Q: What does r2SCAN+SOC give for a Nb4Pt(1 0 0) slab (No. 69) (5.2 Å thick film) (remark: doubtful)?
A: The density of states within about 0.2 eV of the Fermi level is 0.904 states/eV per atom.